## Cl on the Cu site at the (101)[010] symmetric tilt grain boundary of θ-CuAl2, 1.08 solute atoms per nm²
PBEsol results
remark: not checked against measurements; a lower structure of the clean boundary exists
segregation energy at the most favourable site relative to the corresponding bulk CuAl2 site, negative if bound: -1.18 eV